Calculations on single H2S molecule + free-standing graphene with a 6-atom, single-hexagon pore (at the bottom of the physisorption potential well) with HSE06-D3(BJ) on r2SCAN+rVV10 geometries (remark: the molecule can also react with the sheet) yield a largest antiparallel atomic moment, magnitude in the PAW sphere of 0.58 Bohr magnetons and a largest absolute atomic moment inside the PAW augmentation sphere of 0.58 Bohr magnetons.